DFT results

* Ge3N4 [P31c], uniaxial [1-100] strain of -2.25%, laterally clamped: PET-OMAD-S (machine-learned potential) energy relative to the unstrained cell 5.819 meV/atom, uniaxial stress, positive in tension -6.667 GPa
* YSc2Al2N5 [R3m], +0.75% biaxial strain in the (10-10) plane: MACE-MPA-0+D3(BJ) (machine-learned potential) energy relative to the unstrained cell 1.560 meV/atom, mean in-plane stress, positive in tension 3.071 GPa
* ordered In0.5Ga0.5P0.5Sb0.5 [Pmm2], +1.6% equibiaxial strain in (010): GGA-PBEsol energy relative to the unstrained cell 4.702 meV/atom, mean in-plane stress, positive in tension 1.783 GPa
* 10H-SiC [P3m1], +1.2% equibiaxial strain in (0001): GGA-PBEsol energy relative to the unstrained cell 5.393 meV/atom, mean in-plane stress, positive in tension 6.811 GPa
* TiVGe2Si2 [F222], [100] axis strained uniaxially by -1.6%: PET-OMAD-S (machine-learned potential) energy relative to the unstrained cell 3.009 meV/atom, uniaxial stress, positive in tension -4.429 GPa
* ZnSnAsSb [R3m], uniaxial [1-100] strain of +2%, laterally clamped: GGA-PBEsol energy relative to the unstrained cell 3.075 meV/atom, uniaxial stress, positive in tension 1.764 GPa
* wurtzite AlN [P63mc], +1% biaxial strain in the (0001) plane: r²SCAN+D3(BJ) energy relative to the unstrained cell 2.915 meV/atom, mean in-plane stress, positive in tension 4.760 GPa
* ordered AgGaSe0.5S1.5 [P1], +2.4% equibiaxial strain in (001): GGA-PBEsol energy relative to the unstrained cell 6.571 meV/atom, mean in-plane stress, positive in tension 2.103 GPa
* AgLiS [Cmcm], -1% equibiaxial strain in (010): PBE+D3(BJ) energy relative to the unstrained cell 0.553 meV/atom, mean in-plane stress, positive in tension -0.458 GPa
* ordered GeS0.5Se0.5, 2D form, uniaxial strain of +4% parallel to the shortest primitive vector, no Poisson relaxation: GGA-PBEsol energy relative to the unstrained cell 9.596 meV/atom, uniaxial stress, positive in tension 2.050 N/m
* ordered In0.5GaAl0.5O3 [R3], [1-100] axis strained uniaxially by -1.5%: MACE-MPA-0 (machine-learned potential) energy relative to the unstrained cell 1.755 meV/atom, uniaxial stress, positive in tension -3.677 GPa
* MnFePdNi5 [Amm2], uniaxial [010] strain of -3.6%, laterally clamped: MACE-MPA-0 (machine-learned potential) energy relative to the unstrained cell 13.74 meV/atom, uniaxial stress, positive in tension -10.59 GPa
* CsGaRe2O6 [P4/mmm], -2% biaxial strain in the (001) plane: PET-OMat-S (machine-learned potential) energy relative to the unstrained cell 13.96 meV/atom, mean in-plane stress, positive in tension -8.335 GPa
* smithsonite (ZnCO3) [R-3c], -3% biaxial strain in the (10-10) plane: PET-OMat-S (machine-learned potential) energy relative to the unstrained cell 11.52 meV/atom, mean in-plane stress, positive in tension -6.415 GPa
* w-BN, [1-100] axis strained uniaxially by +1.2%: PET-OMAD-S (machine-learned potential) energy relative to the unstrained cell 2.156 meV/atom, uniaxial stress, positive in tension 9.879 GPa
* ordered In0.75Al0.25Sb [R3m], +3% equibiaxial strain in (0001): PET-OMat-S (machine-learned potential) energy relative to the unstrained cell 15.89 meV/atom, mean in-plane stress, positive in tension 2.284 GPa
* ordered Cd0.25Hg0.25Zn0.5S [P3m1], (0001)-plane biaxial strain: +3%, cell clamped out of plane: PET-OMAD-S (machine-learned potential) energy relative to the unstrained cell 16.69 meV/atom, mean in-plane stress, positive in tension 3.792 GPa
* ZrOS [P213], +2.25% biaxial strain in the (001) plane, other dimensions held: PET-OMAD-S (machine-learned potential) energy relative to the unstrained cell 14.44 meV/atom, mean in-plane stress, positive in tension 6.452 GPa
* ordered GeSe0.5Te0.5 [Cm], [010] axis strained uniaxially by +1.5%: GGA-PBEsol energy relative to the unstrained cell 1.260 meV/atom, uniaxial stress, positive in tension 1.214 GPa
* YSc4Al2N7 [I4mm], -2.4% biaxial strain in the (100) plane: r²SCAN energy relative to the unstrained cell 20.28 meV/atom, mean in-plane stress, positive in tension -12.24 GPa
* In2GaN3 [P3m1], -3% equibiaxial strain in (0001): GFN1-xTB (tight binding) energy relative to the unstrained cell 13.99 meV/atom, mean in-plane stress, positive in tension -4.861 GPa
* InGa2N3 [P3m1], -1% equibiaxial strain in (0001): PET-OMat-S (machine-learned potential) energy relative to the unstrained cell 2.420 meV/atom, mean in-plane stress, positive in tension -3.055 GPa
* Lu4AlNbO10 [Cc], (100)-plane biaxial strain: -3.6%, cell clamped out of plane: SevenNet-l3i5 (machine-learned potential) energy relative to the unstrained cell 13.83 meV/atom, mean in-plane stress, positive in tension -2.030 GPa
* NbW3CrN5 [P3m1], (0001)-plane biaxial strain: -1.5%, cell clamped out of plane: PET-OMat-S (machine-learned potential) energy relative to the unstrained cell 10.20 meV/atom, mean in-plane stress, positive in tension -11.00 GPa
* wurtzite InN, (0001)-plane biaxial strain: +3%, cell clamped out of plane: GGA-PBEsol energy relative to the unstrained cell 25.29 meV/atom, mean in-plane stress, positive in tension 8.385 GPa
* MoO3 [Cmcm], sheared by +3.6% between the [100] and [001] axes: rev-vdW-DF2 energy relative to the unstrained cell 3.903 meV/atom, shear stress 2.723 GPa
* ordered Al0.75In0.25P [Amm2], [100] axis strained uniaxially by +2.25%: AM05 energy relative to the unstrained cell 3.920 meV/atom, uniaxial stress, positive in tension 2.480 GPa
* Si4CGe3 [Pm], uniaxial [001] strain of +3.6%, laterally clamped: GGA-PBE energy relative to the unstrained cell 15.32 meV/atom, uniaxial stress, positive in tension 7.076 GPa
* gamma′-Fe4C, +3% equibiaxial strain in (001): r²SCAN (remark: doubtful: it includes the strain energy of another functional's geometry) energy relative to the unstrained cell -11.59 meV/atom
* RbLaS2 [R-3m], +1.2% equibiaxial strain in (10-10): PET-OMAD-S (machine-learned potential) energy relative to the unstrained cell 1.527 meV/atom, mean in-plane stress, positive in tension 0.679 GPa
* LaYScAlO6 [R3], +0.8% biaxial strain in the (10-10) plane: PET-MAD-S 1.6 (machine-learned potential) energy relative to the unstrained cell 1.396 meV/atom, mean in-plane stress, positive in tension 2.342 GPa
* Ti2PtNiSi4 [Pm], -1% equibiaxial strain in (001): PET-OMat-S (machine-learned potential) energy relative to the unstrained cell 1.885 meV/atom, mean in-plane stress, positive in tension -2.010 GPa